Computed values

sapphire (aluminum oxide), Ta interstitial, charge -1, spin 1, about C1 symmetry, nucleus: Al with 6 O at 1.82 to 1.98 Å, 5.03 Å from the atom with the most spin by PBEsol on HSE06 geometries (remark: this charge is never the stable one; the ground state is unsure; the isotropic part lacks core polarization) → isotropic component of the aluminum-27 hyperfine interaction 12.6 MHz, ²⁷Al anisotropic hyperfine constant b (A∥ = a + 2b) 0.68 MHz